Compound  Space group  Case  Method  Result
tetragonal LaRh4Sb3Sr2  P-4m2, No. 115  neutral strontium monovacancy, calculated in a cell of 30 atoms  optB88-vdW  density of states within about 0.4 eV of the Fermi energy 0.654 states/eV per atom
orthorhombic ordered Si0.5Ge0.125Sn0.375  Cmm2, No. 35  neutral tin monovacancy (next to 2 Si and 2 Sn), calculated in a cell of 32 atoms  mBEEF  density of states within about 0.4 eV of the Fermi energy 0.207 states/eV per atom
orthorhombic CaO4Ti2  Cmcm, No. 63  substitutional gallium impurity at the titanium site, substitution level 1/12  DFT (LDA)  density of states within about 0.4 eV of the Fermi energy 0.415 states/eV per atom
Cu5Ge  C2/m  neutral Cu-on-Ge antisite, 36-atom cell  r²SCAN+D3(BJ)-ATM  density of states within about 0.4 eV of the Fermi energy 0.299 states/eV per atom
Ba2Au4AgZn3  C222  In substituting for Zn (4-fold site), 1 in 9  DFT-HSE06  density of states within about 0.4 eV of the Fermi energy 0.375 states/eV per atom
trigonal Co4CuNi  P3m1, No. 156  -  DFT-PBEsol  density of states within about 0.4 eV of the Fermi energy 0.921 states/eV per atom; spin polarization near the Fermi level -57.00 %; isotropic shear modulus μ (Hill approximation) 93.43 GPa; E_Hill 245.3 GPa; C11 363.0 GPa; C12 184.0 GPa
Zr3S2Te4  P3m1  -  r²SCAN+D3(BJ)-ATM  density of states within about 0.4 eV of the Fermi energy 0.227 states/eV per atom
Sr4Ni4Sb3AsN2  P1  -  DFT-PBEsol  density of states within about 0.4 eV of the Fermi energy 0.575 states/eV per atom; mixing energy relative to Sr2Ni2As2N and Sr2Ni2Sb2N in the C2/m structure 9.867 meV atom⁻¹